{"formula": "single Pd adatom on Si(100)-(2×1):H (1 H per Si dimer atom)", "case": "with any surface reaction taken into account", "xc": "HSE06+D3(BJ)//r²SCAN+rVV10", "remark": "the same calculation in r2SCAN+rVV10 missed its lab check; an atom lies within the surface; it reacts with the surface, and a lower structure may well be missing", "energy gain on adsorption of an isolated atom, E(slab) + E(free atom) − E(adatom/slab) [eV]": 3.63}
{"formula": "CuCl2(001)", "case": "reaction Cu(PEt3)2* + 2 Cl* → Cu vacancy + CuCl2(PEt3)2(g) at a top Cu atom (originally bonded to 4 Cl), 1.67 nm² surface cell", "xc": "RPBE//r²SCAN+rVV10", "remark": "not checked against measurements; a lower magnetic state may exist; a state may be metastable; a structure isn't fully relaxed; another spin state is close in energy; includes a change of distant moments; its electronic state is in doubt", "energy required for desorption of the etch product [eV]": -0.13}
{"formula": "indium gallium oxide (amorphous, 1 In per 2 Ga)", "case": "O atom (neighbours Ga at 1.88 Å (which has 4 O), Ga at 1.92 Å (3 O), Ga at 2.01 Å (5 O); 2.69 Å from the defect) at an O vacancy holding one H (charge -1; as H on metal; the missing O was bonded to 2 In and 1 Ga; nearest metals In at 1.9 Å, In at 1.9 Å, Ga at 1.9 Å, In at 3.3 Å and Ga at 3.5 Å)", "xc": "r²SCAN ΔSCF", "remark": "not checked against measurements; a learned potential made the glass; metals trap two of the electrons, and in HSE06 such forms are almost never as stable as charge +1; without the cell's charged background, about 0.2 eV higher per unit of positive charge", "core-electron binding energy shift ΔCEBE of O 1s from the O mean in the defect-free film [eV]": 0.27}
{"formula": "Ga7AlAs8", "sg": "F-43m", "case": "interstitial Mo, an ordered alloy", "xc": "r²SCAN with HSE06 band edges", "remark": "a lower state may be missing", "zero-phonon line for hole capture in charge state 0 [eV]": 0.78}
{"formula": "HfO2 in the tetragonal P42/nmc phase with 6.25% barium and 6.25% tungsten substitution on the cation sublattice", "case": "cell and ions relaxed to zero stress, single Hf28Ba2W2O64 SQS cell", "xc": "GGA-PBEsol", "remark": "not checked against measurements; the tetragonal cell is distorted, and is tetragonal only on average", "min(apc, bpc, cpc) [angstrom]": 5.114, "middle pseudocubic lattice parameter [angstrom]": 5.137, "longest pseudocubic lattice constant [angstrom]": 5.192}
{"formula": "cubic barium difluoride", "sg": "Fm-3m", "case": "cubic fluorite phase, [111] tensile loading, zero lateral and shear stresses", "xc": "GGA-PBEsol", "remark": "the same calculation in r2SCAN missed its lab check", "ideal tensile strength (first maximum of the true stress) [GPa]": 5.62}
{"formula": "silicon-rich amorphous SiN:H containing 13 at.% hydrogen (modeled as Si52N56H16)", "case": "reaction Si-N + HBr → Si-Br + H-N of one molecule with one Si-N bond, lowest among the bonds of this kind examined", "xc": "PBE0-D3(BJ) on r²SCAN+rVV10 geometries", "remark": "barely checked against measurements; the glass is a bond-switching model; probably about 0.2 eV too low, to judge by coupled cluster on molecules; the molecule may have easier ways to react; the attacked bond doesn't fully break", "transition-state energy relative to the gas-phase molecule and pristine glass [eV]": -0.41}
{"formula": "a Ga dangling bond (backed by three N) with added H near the interface of SiO2 on the polar faces of Al0.25Ga0.75N", "case": "0.6 Å into the Al0.25Ga0.75N from interface 1, the metal face, (0001), of Al0.25Ga0.75N against SiO2", "xc": "HSE", "remark": "one site in one model; a lower structure may be missing; not checked against measurements", "E_pass (vs. H2 molecules, EF at Al0.25Ga0.75N midgap, exothermic if negative) [eV]": 0.15}
{"formula": "Si_2Ge≡Ge• dangling bond with added F, near the SiO2/relaxed Si0.5Ge0.5(001) interface", "case": "0.9 Å from interface 1 on the Si0.5Ge0.5 side", "xc": "HISS", "remark": "one site in one model; one charge is only metastable; a lower structure may be missing; the passivant doesn't stay bonded at the defect; the defect moves or rebonds away from this site; the same calculation in HSE06 missed its lab check", "(0/-1) charge transition level above the VBM of Si0.5Ge0.5 [eV]": 1.83, "(0/-2) charge transition level above the VBM of Si0.5Ge0.5 [eV]": 1.68, "(-1/-2) charge transition level above the VBM of Si0.5Ge0.5 [eV]": 1.53}
{"formula": "the aqueous reaction SiF3(NHCH3) + HF → CH3(NH2) + SiF4", "case": "undissociated molecules at 1 mol/L in pure water, no explicit solvent", "xc": "PBE0-D3(BJ)/SMD//B3LYP-D4", "remark": "checked against only a few measurements; the continuum hydrates HF too weakly", "free-energy change ΔG from reactants to products at 25 °C [kJ mol⁻¹]": -47.2}
{"formula": "the reaction Mo(N(CH3)2)* + H* → Mo* + HN(CH3)2* on Mo/Si-terminated tetragonal MoSi2(110)", "xc": "rev-vdW-DF2", "remark": "this method puts whole depositions too far uphill", "reaction energy E_rxn, non-interacting separate adsorbates [eV]": 0.28}
{"formula": "cubic indium monophosphide", "sg": "F-43m", "case": "Bi_P at the P core of the 30° Shockley partial dislocation, Burgers vector 1/6⟨112⟩, line along ⟨110⟩, glide plane (111), core structure: glide set, with its core atoms paired along the line, one defect per 16.7 Å of line", "xc": "HSE06 on r²SCAN geometries", "remark": "not checked against measurements", "thermodynamically stable defect charge state at the core, midgap Fermi level [e]": 0.00, "ground-state charge of the defect in bulk material away from the dislocation, EF at the middle of the band gap [e]": 0.00, "Fermi level above the bulk VBM at which the defect at the core changes between charge states 0 and -2 [eV]": 1.25}
{"formula": "S/Mo(100) at a coverage of 10.1 atoms/nm²", "case": "recoil ejection of S from the surface, outermost S atom with 4 S-Mo bonds to the surface, 5.7 eV recoil along the outward surface normal, 0.79 nm² cell, 0 K, single trajectory", "xc": "r²SCAN molecular dynamics", "local magnetic moment in the atomic spheres of the S at 9.22 fs [μ_B]": 0.00, "local magnetic moment in the atomic spheres of the S at 20.33 fs [μ_B]": 0.00, "local magnetic moment in the atomic spheres of the S at 35.26 fs [μ_B]": 0.00, "local magnetic moment in the atomic spheres of the S at 52.57 fs [μ_B]": 0.79, "local magnetic moment in the atomic spheres of the S at 77.73 fs [μ_B]": 0.93, "local magnetic moment in the atomic spheres of the S at 111.7 fs [μ_B]": 0.97}
{"formula": "amorphous SiO2 with a surface OH density of 4.1 nm⁻²", "case": "band of the bend of OH bonded to Si (the 2nd highest in wavenumber of 3 such; one mode per cell) at the reacting site before the step O-H* + SiH3(NiPr2) → O-SiH3* + HNiPr2, cell area 1.5 nm²", "xc": "GGA-PBEsol", "remark": "not checked against measurements; one small patch, and a learned potential made the glass", "infrared band strength per cell for out-of-plane polarisation [km/mol]": 2.9}
{"formula": "TaC", "sg": "Fm-3m", "case": "in shear on (001) along [110], other stresses relaxed", "xc": "GGA-PBEsol", "remark": "the same calculation in r2SCAN missed its lab check; in r2SCAN an instability sets in before the peak", "theoretical strength in shear τth (first local maximum of the Cauchy stress) [GPa]": 36.6}
{"formula": "ZrN", "sg": "Fm-3m", "case": "Cd migration by the vacancy mechanism, on Zr's site, paired with a vacancy of Zr", "xc": "RPBE on r²SCAN geometries", "remark": "the same calculation in r2SCAN missed its lab check", "activation energy for diffusion with a frozen-in vacancy concentration [eV]": 3.69}